Calculated properties

Compound & System & Method & Remark & Result \\
\hline
(0001) face of beta-Si$_3$N$_4$ carrying 6.0 NH$_2$ sites and 6.0 NH sites per nm² & band of the N-H stretch of weakly hydrogen-bonded NH2 bonded to Si (one mode per cell) at the reacting site after the step N-H* + HfI4 → N-HfI3* + HI, in-plane cell area of 1.5 nm² & rev-vdW-DF2 & such values missed their lab check in r2SCAN+rVV10; the product may have lower forms & harmonic frequency 3315 cm⁻¹ \\
α-cristobalite SiO$_2$(101) with a single-silanol density of 4.9 nm⁻² & band of the antisymmetric C-H stretch of CH3 bonded to In (4 modes per cell) at the reacting site after the step O-SiMe3* + InMe3 → O-InMe2* + SiMe4 (earlier: SiMe3(NMe2) binds at O-H and loses NMe2 as HNMe2), in-plane cell area of 1.6 nm² & PBEsol & such values missed their lab check in r2SCAN+rVV10; another conformer than in r2SCAN+rVV10; the product may have lower forms & intensity-weighted average harmonic wavenumber 3069 cm⁻¹ \\
rhombohedral perovskite LaAlO$_3$ & oxygen-site nitrogen adjacent to aluminum-site magnesium (N$_{O}$–Mg$_{Al}$), charge +4, C1 symmetry, local vibrational mode: the 4th highest of 4 found about its light atoms, mostly of atoms other than the defect's N and Mg & r2SCAN & its lab check passed, but had no case like this; may lie within the host's longitudinal optical band & harmonic vibrational frequency 797 cm⁻¹; harmonic frequency with ²⁶Mg replacing ²⁴Mg at the defect's Mg site 795 cm⁻¹ \\
hydroxylated (0001) surface of α-Al$_2$O$_3$ at a bridging OH coverage of 15.3 nm⁻² & band of the Si-O stretch of O bonded to two Al and Si (one mode per cell) at the reacting site after the step O-H* + SiPh(OMe)3 → O-SiPh(OMe)2* + MeOH, in-plane cell area of 1.4 nm² & r2SCAN+rVV10 & such values missed their lab check in r2SCAN+rVV10; the product may have lower forms & harmonic frequency 974 cm⁻¹; harmonic wavenumber ν̃ of the deuterated analogue (D instead of H) 970 cm⁻¹ \\
($\bar{1}$11) facet of monoclinic HfO$_2$ hydroxylated to 2.3 terminal and 2.3 bridging OH sites per nm² & band of the symmetric Si-Cl stretch of Cl bonded to Si (mixed with the Hf-O stretch of O bonded to Hf and Si; Si-Si stretch of Si bonded to three Cl and Si; the higher in wavenumber of 2 such; one mode per cell) at the reacting site after the step O-H* + Si2Cl6 → O-Si(SiCl3)Cl2* + HCl (SiCl3 = trichlorosilyl), in-plane cell area of 1.3 nm² & rev-vdW-DF2 & such values missed their lab check in r2SCAN+rVV10; the product may have lower forms & harmonic frequency 509 cm⁻¹ \\
bare ruthenium (0001) substrate & band of the C-O stretch of CO bonded to Ni and Ru (2 modes per cell) at the reacting site after the step Ni(CO)4 → Ni(CO)3* + CO*, in-plane cell area of 1.0 nm² & r2SCAN+rVV10 & such values missed their lab check in r2SCAN+rVV10; the product may have lower forms & intensity-weighted average harmonic wavenumber 1915 cm⁻¹ \\
c-BAs & arsenic-site carbon adjacent to arsenic on the boron site (C$_{As}$–As$_{B}$), charge -1, C3v symmetry, local vibrational mode: the 3rd highest of 4, in a phonon gap & r2SCAN & its lab check passed, but had no case like this; the cell may be too small; may depend on the cell's size and k-points & harmonic vibrational frequency 412 cm⁻¹; harmonic wavenumber ν̃ with the defect's carbon-12 atom replaced by carbon-13 400 cm⁻¹ \\
amorphous InGaZnO4 with 6.9 OH per nm² & band of the bend of OH bonded to Ga and In (the higher in wavenumber of 2 such; one mode per cell) at the reacting site before the step O-H* + HfCl4 → O-HfCl3* + HCl, 1.2 nm² cell & rev-vdW-DF2 & such values missed their lab check in r2SCAN+rVV10; one small patch, and a learned potential made the glass & harmonic frequency 1042 cm⁻¹ \\